First-principles data

PBE+D3(BJ) predicts that hexagonal tungsten molybdenum sulfide (WMoS₄) (P6̄m2, #187) (with +3% equibiaxial strain applied parallel to (0001)) has a lattice constant a of 3.245 Å and a lattice constant c of 11.99 Å.

DFT-r2SCAN gives TaNbCN (P3m1) a density of states within about 0.4 eV of the Fermi level of 0.378 states/eV per atom.

DFT-PBE predicts that hexagonal Laves phase CaMg₂ (101̄0) (film thickness 5.4 Å) (remark: doubtful: it includes the strain energy of another functional's geometry) has a surface energy of 0.64 J/m2.

DFT-PBE predicts that orthorhombic titanium palladium silicide (TiPdSi₂) (Pmn2₁, #31) has a lattice constant a of 3.922 Å, a lattice constant b of 5.875 Å, a lattice constant c of 5.087 Å, a density of 5.964 g/cm³, a mean distance to the nearest neighbour of 2.553 Å and a shortest distance between two atoms of 2.531 Å.

HSE06@PBE predicts that rhombohedral B₂NP (112̄0) (R3m, #160) (film thickness 7.2 Å) has an electron affinity of 4.37 eV.

PBE+D3(BJ) predicts that Te substituting for As in RbSr3AsSe2 (P4/mmm) (1 in 4) has a density of states within about 0.4 eV of the Fermi level of 0.233 states/eV per atom.

PBEsol+D3 gives an isolated sheet of trigonal Mg₂H₂O₃ (P3̄m1, #164) (3L) an electron affinity of 0.93 eV.

SevenNet-0 (machine-learned potential) predicts that monoclinic magnesium zinc cadmium oxide (Mg₆ZnCd₃O₁₀) (Pm, #6) has a shear modulus (Hill average) of 61.69 GPa, a Young's modulus (Hill average) of 162.7 GPa, a highest zone-centre vibration of the computed cell of 576.2 cm⁻¹ and an energy of mixing from Mg3Zn2O5 and Mg3Cd2O5 in the R-3m structure of 10.22 meV/atom.